Computed values

1. O-covered Al–Pd–Al(111) surface under a strain of +2%: the mean of r2SCAN and BEEF-vdW O adatom adsorption energy (1/4 ML) -4.42 eV, O adsorption energy (θ = 1/4 → 1/2 ML) -4.77 eV, differential O adsorption energy from 1/2 to 1 ML -5.50 eV, work function change at 1/4 ML 0.04 eV, perpendicular stretch frequency ν_⊥ of O adatoms at 1/4 ML 420 cm^-1, energy to exchange the top two layers with adsorbed oxygen 2.5 eV/atom
2. O/Os(0001) at +5% strain: HSE06 (VASP) O adatom adsorption energy (1/4 ML) -2.84 eV, O adsorption energy (θ = 1/4 → 1/2 ML) -1.97 eV, differential O adsorption energy from 1/2 to 1 ML -1.67 eV, work function change at 1/4 ML 0.16 eV
3. oxygen on Ni(111) at +2% strain: HSE06 (VASP) O adatom adsorption energy (1/4 ML) -2.14 eV, O adsorption energy (θ = 1/4 → 1/2 ML) -0.928 eV, differential O adsorption energy from 1/2 to 1 ML 0.737 eV, work function change at 1/4 ML 1.33 eV
4. oxygen on Ag(111) at +5% strain: r2SCAN (VASP, four layers) O adatom adsorption energy (1/4 ML) -0.757 eV, O adsorption energy (θ = 1/4 → 1/2 ML) 0.223 eV, work function change at 1/4 ML 1.04 eV, perpendicular stretch frequency ν_⊥ of O adatoms at 1/4 ML 309 cm^-1
5. O-covered Mg–Au–Mg(0001) surface under a strain of +0.8%: PET-MAD (a learned potential) O adatom adsorption energy (1/4 ML) -5.49 eV, O adsorption energy (θ = 1/4 → 1/2 ML) -5.66 eV, differential O adsorption energy from 1/2 to 1 ML -5.59 eV, perpendicular stretch frequency ν_⊥ of O adatoms at 1/4 ML 283 cm^-1
6. oxygen on Ru(0001) at +9% strain: the mean of r2SCAN and BEEF-vdW O adatom adsorption energy (1/4 ML) -3.17 eV, perpendicular stretch frequency ν_⊥ of O adatoms at 1/4 ML 384 cm^-1, energy to exchange the top two layers with adsorbed oxygen 0.00 eV/atom
7. O/Zn(0001) at +9% strain: PET-MAD (a learned potential) O adatom adsorption energy (1/4 ML) -3.40 eV, O adsorption energy (θ = 1/4 → 1/2 ML) -3.20 eV, differential O adsorption energy from 1/2 to 1 ML -1.03 eV, perpendicular stretch frequency ν_⊥ of O adatoms at 1/4 ML 284 cm^-1
8. O-covered Cu monolayer on Cu/V(110) under a strain of +2%: BEEF-vdW (Quantum ESPRESSO, free layers: 2, layers: 4) O adatom adsorption energy (1/4 ML) -1.74 eV, O adsorption energy (θ = 1/4 → 1/2 ML) -0.676 eV, differential O adsorption energy from 1/2 to 1 ML 1.07 eV
9. oxygen on a monolayer of Ni on Ni on Cu(111): the mean of r2SCAN and BEEF-vdW O adatom adsorption energy (1/4 ML) -2.47 eV, O adsorption energy (θ = 1/4 → 1/2 ML) -1.67 eV, differential O adsorption energy from 1/2 to 1 ML -0.255 eV, energy to exchange the top two layers with adsorbed oxygen 0.00 eV/atom
10. O/Tc(0001) at +3.6% strain: BEEF-vdW (Quantum ESPRESSO) O adatom adsorption energy (1/4 ML) -3.66 eV, O adsorption energy (θ = 1/4 → 1/2 ML) -3.44 eV, work function change at 1/4 ML 0.15 eV, perpendicular stretch frequency ν_⊥ of O adatoms at 1/4 ML 456 cm^-1
11. oxygen on Ir(111): r2SCAN (our DFT code) O adatom adsorption energy (1/4 ML) -1.65 eV, O adsorption energy (θ = 1/4 → 1/2 ML) -1.45 eV, differential O adsorption energy from 1/2 to 1 ML -0.532 eV, perpendicular stretch frequency ν_⊥ of O adatoms at 1/4 ML 473 cm^-1
12. oxygen on Au(111): the mean of r2SCAN and BEEF-vdW O adatom adsorption energy (1/4 ML) -0.0502 eV
13. atomic oxygen on the Mo(110) surface: the mean of r2SCAN and BEEF-vdW O adatom adsorption energy (1/4 ML) -4.27 eV, O adsorption energy (θ = 1/4 → 1/2 ML) -3.96 eV, differential O adsorption energy from 1/2 to 1 ML -3.42 eV, work function change at 1/4 ML 0.047 eV, perpendicular stretch frequency ν_⊥ of O adatoms at 1/4 ML 478 cm^-1, energy to exchange the top two layers with adsorbed oxygen 0.00 eV/atom
14. oxygen on a monolayer of Mo on Rh on Ir(111) at +0.8% strain: HSE06 (VASP) O adatom adsorption energy (1/4 ML) -4.38 eV, work function change at 1/4 ML -0.39 eV
15. O/Al(1 ML)/Ti(0001): PET-MAD (a learned potential) O adatom adsorption energy (1/4 ML) -5.41 eV, O adsorption energy (θ = 1/4 → 1/2 ML) -5.64 eV, differential O adsorption energy from 1/2 to 1 ML -6.33 eV, perpendicular stretch frequency ν_⊥ of O adatoms at 1/4 ML 323 cm^-1
16. chemisorbed O on 1 ML Sc/Zr(0001) strained by +2.2%: r2SCAN (our DFT code) O adatom adsorption energy (1/4 ML) -6.54 eV, work function change at 1/4 ML -0.07 eV
17. oxygen on a monolayer of Ir on Pd on Cu(111) at +5.2% strain: the mean of r2SCAN and BEEF-vdW O adatom adsorption energy (1/4 ML) -2.06 eV, O adsorption energy (θ = 1/4 → 1/2 ML) -1.42 eV, differential O adsorption energy from 1/2 to 1 ML 0.0138 eV, work function change at 1/4 ML 0.26 eV, perpendicular stretch frequency ν_⊥ of O adatoms at 1/4 ML 535 cm^-1, energy to exchange the top two layers with adsorbed oxygen 0.27 eV/atom
18. O/Mg(1 ML)/Ta(110): PET-MAD (a learned potential) O adatom adsorption energy (1/4 ML) -5.62 eV, O adsorption energy (θ = 1/4 → 1/2 ML) -6.19 eV, differential O adsorption energy from 1/2 to 1 ML -4.40 eV, perpendicular stretch frequency ν_⊥ of O adatoms at 1/4 ML 230 cm^-1
19. O/Pd(111) at -2% strain: r2SCAN (VASP, free layers: 2, k points: 12, layers: 4) O adatom adsorption energy (1/4 ML) -1.42 eV, O adsorption energy (θ = 1/4 → 1/2 ML) -0.559 eV, differential O adsorption energy from 1/2 to 1 ML 0.89 eV, perpendicular stretch frequency ν_⊥ of O adatoms at 1/4 ML 484 cm^-1
20. O/Al(111) at +0.5% strain: BEEF-vdW (VASP, free layers: 2, k points: 12, layers: 7) O adatom adsorption energy (1/4 ML) -4.26 eV, O adsorption energy (θ = 1/4 → 1/2 ML) -4.71 eV, differential O adsorption energy from 1/2 to 1 ML -4.97 eV, work function change at 1/4 ML 0.02 eV, perpendicular stretch frequency ν_⊥ of O adatoms at 1/4 ML 371 cm^-1
21. O-covered Pt–Ir–Pt(111) surface under a strain of -2%: r2SCAN (VASP, four layers) O adatom adsorption energy (1/4 ML) -0.91 eV, O adsorption energy (θ = 1/4 → 1/2 ML) -0.354 eV, work function change at 1/4 ML 0.34 eV, perpendicular stretch frequency ν_⊥ of O adatoms at 1/4 ML 475 cm^-1
22. O/Cu(111) at +3% strain: PET-MAD (a learned potential) O adatom adsorption energy (1/4 ML) -2.85 eV, O adsorption energy (θ = 1/4 → 1/2 ML) -1.62 eV, differential O adsorption energy from 1/2 to 1 ML 0.105 eV, perpendicular stretch frequency ν_⊥ of O adatoms at 1/4 ML 439 cm^-1
23. chemisorbed O on 1 ML Al/Pt(111) strained by -3.5%: PET-MAD (a learned potential) O adatom adsorption energy (1/4 ML) -5.38 eV, O adsorption energy (θ = 1/4 → 1/2 ML) -5.96 eV, differential O adsorption energy from 1/2 to 1 ML -6.29 eV, perpendicular stretch frequency ν_⊥ of O adatoms at 1/4 ML 484 cm^-1
24. chemisorbed O on 1 ML Ti/Ir(111) strained by +4%: HSE06 (our DFT code, free layers: 2, k points: 12, layers: 4) O adatom adsorption energy (1/4 ML) -7.22 eV, work function change at 1/4 ML 0.47 eV
25. O/Be(0001) at +0.8% strain: PET-MAD (a learned potential) O adatom adsorption energy (1/4 ML) -4.56 eV, O adsorption energy (θ = 1/4 → 1/2 ML) -4.68 eV, differential O adsorption energy from 1/2 to 1 ML -3.48 eV, perpendicular stretch frequency ν_⊥ of O adatoms at 1/4 ML 463 cm^-1
26. oxygen on a monolayer of Tc on Pt(111) at +2.4% strain: BEEF-vdW (VASP) O adatom adsorption energy (1/4 ML) -3.73 eV, O adsorption energy (θ = 1/4 → 1/2 ML) -3.33 eV, differential O adsorption energy from 1/2 to 1 ML -2.91 eV, work function change at 1/4 ML -0.03 eV, perpendicular stretch frequency ν_⊥ of O adatoms at 1/4 ML 427 cm^-1
27. oxygen on Co(0001) at +2% strain: the mean of r2SCAN and BEEF-vdW O adatom adsorption energy (1/4 ML) -2.68 eV, O adsorption energy (θ = 1/4 → 1/2 ML) -1.86 eV, differential O adsorption energy from 1/2 to 1 ML -1.03 eV, perpendicular stretch frequency ν_⊥ of O adatoms at 1/4 ML 478 cm^-1, energy to exchange the top two layers with adsorbed oxygen 0.00 eV/atom
28. O/Sc(0001) at -2% strain: HSE06 (our DFT code) O adatom adsorption energy (1/4 ML) -6.67 eV, O adsorption energy (θ = 1/4 → 1/2 ML) -6.72 eV, differential O adsorption energy from 1/2 to 1 ML -6.63 eV, work function change at 1/4 ML -0.24 eV
29. oxygen on a monolayer of Pd on Ru(0001): PET-MAD (a learned potential) O adatom adsorption energy (1/4 ML) -1.76 eV, O adsorption energy (θ = 1/4 → 1/2 ML) -1.05 eV, differential O adsorption energy from 1/2 to 1 ML 0.221 eV, perpendicular stretch frequency ν_⊥ of O adatoms at 1/4 ML 462 cm^-1
30. chemisorbed O on 1 ML V/Ru(0001) strained by -3%: the mean of r2SCAN and BEEF-vdW O adatom adsorption energy (1/4 ML) -5.63 eV, O adsorption energy (θ = 1/4 → 1/2 ML) -4.80 eV, differential O adsorption energy from 1/2 to 1 ML -3.57 eV, perpendicular stretch frequency ν_⊥ of O adatoms at 1/4 ML 525 cm^-1